Simulation summary

| formula | space group | system | functional | remark | thermoelectric power (TEP) at 900 K with doping of 1e+18 per cubic centimetre [μV K⁻¹] | thermoelectric power (TEP) at 900 K with doping of 1e+19 per cubic centimetre [μV K⁻¹] | thermoelectric power (TEP) at 900 K with doping of 1e+20 per cubic centimetre [μV K⁻¹] | thermoelectric power (TEP) at 900 K with doping of 1e+21 per cubic centimetre [μV K⁻¹] |
|---|---|---|---|---|---|---|---|---|
| BaPtF6 | R-3m | holes | r2SCAN with spin–orbit coupling | The holes are so heavy that they may hop rather than move in bands, which the calculation assumes | 838 | 640 | 441 | 238 |
| Bi₂ErIO₄ | No. 123 | hole-type charge carriers | HSE | - | 717 | 519 | 322 | 143 |
| Ca₂GeN₄Si | No. 82 | n-type carriers | r2SCAN with spin–orbit coupling | - | -753 | -556 | -366 | -205 |
| topaz-type Al₂F₂GeO₄ | - | hole-type charge carriers | HSE06 with spin–orbit coupling | - | 760 | 562 | 364 | 175 |
| La₂S₅Sn | No. 55 | hole-type charge carriers | HSE06 with spin–orbit coupling | - | -40 | 413 | 279 | 113 |
| Cs₃F₃H₁₂N₄ | No. 220 | hole-type charge carriers | HSE06 with spin–orbit coupling | The holes are so heavy that they may hop rather than move in bands, which the calculation assumes | 840 | 641 | 442 | 242 |
| LiGa | Fd-3m | holes | HSE06 with spin–orbit coupling | - | 1 | 2 | 12 | 36 |
| Ca₄P₂Te | No. 122 | hole-type charge carriers | HSE06 with spin–orbit coupling | - | 616 | 419 | 232 | 93 |